Computed values

We ran r2SCAN+U on Mn2Ti3V(PO4)6 in P1 and found that its largest local spin moment inside an integration sphere is 4.36 Bohr magnetons.